changchengite (IrBiS) was studied in DFT (r2SCAN), where its magnitude of C$_Q$(S) equals 1.18 MHz and its highest NQR transition frequency for S equals 0.590 MHz. Within DFT (r2SCAN), MoCrNiRh (Pmmm) is found to have a V$_{zz}$(Mo) of -1.23 ×10²¹ V/m², a η of the EFG at Mo of 0.31, a magnitude of C$_Q$(Mo) of 0.653 MHz, a highest NQR transition frequency for Mo of 0.192 MHz, a V$_{zz}$(Cr) of -1.35 ×10²¹ V/m² and a η of the EFG at Cr of 0.57. Within hybrid DFT (HSE06), orthorhombic Ba$_2$BN$_2$F (Pnma, No. 62) is found to have a calculated minimum direct energy gap of 3.69 eV and a calculated band gap in the presence of spin-orbit coupling of 3.70 eV. Within DFT (r2SCAN), tetragonal CuK$_3$O$_2$ (P4$_1$2$_1$2, No. 92) is found to have a slope of E$_g$ versus pressure of 116 meV/GPa, a calculated ∂E$_g$/∂(ln V) of -3.80 eV, a calculated dE_g^dir/d ln V of -3.80 eV and an inverse volume compressibility of 32.9 GPa.